Within PW6B95-D3(BJ)//ωB97X-D3(BJ), the gas-phase protolysis Ru(acac)3 + HI → Ru(acac)2I + Hacac (Hacac: acetylacetone (enol), acac: acetylacetonate) (remark: the same calculation in ωB97M-V missed its lab check on transition metals' reaction enthalpies) is found to have a ΔH of reaction at 298 K of 29.4 kJ/mol.